First-principles data

Formula; Space group; Case; Functional; Result; experimental value
chalcopyrite ZnSnAs2; I-42d; -; PET-OMAD-S (machine-learned potential); ΔEf -0.15 eV per atom; formation enthalpy = -58.6 kJ/mol
PNBrCl; Cm; 1 + 1 superlattice; PBEsol+D3(BJ); mh* (harmonic average over directions) 2.597 mₑ; -